## WMo<sub>5</sub>N<sub>3</sub> [No. 156]
MACE-MPA-0 (machine-learned potential) results
lowest ω<sub>opt</sub>(Γ) (< 0 if imaginary): 43.50 cm^-1

## CaO<sub>2</sub> [No. 15]
r²SCAN+D3(BJ)-ATM results
lowest ω<sub>opt</sub>(Γ) (< 0 if imaginary): 171.8 cm^-1
average high-frequency dielectric constant: 3.214
directionally averaged long-wavelength refractive index: 1.793
measured: CaO2 (tetragonal, I4/mmm): refractive index 1.895 (at 589 nm)

## Cs<sub>2</sub>HgSe<sub>2</sub> [No. 139]
PET-OMat-S (machine-learned potential) results
directionally averaged lattice thermal conductivity κ<sub>L</sub> at 300 K: 0.495 W/(m·K)
lattice thermal conductivity perpendicular to the c axis at 300 K: 0.524 W/(m·K)
c-axis lattice thermal conductivity at 300 K: 0.437 W/(m·K)
average lattice thermal conductivity of the isotopically pure crystal at 300 K: 0.494 W/(m·K)

## TaNbN [P31m]
DFT (PBEsol) results
average DOS within approximately ±0.2 eV of the Fermi level: 0.370 states/eV per atom
shear modulus (VRH average): 145.6 GPa
VRH-averaged elastic modulus E: 374.1 GPa
stiffness matrix element C11: 472.7 GPa
stiffness matrix element C12: 180.5 GPa
stiffness matrix element C13: 208.6 GPa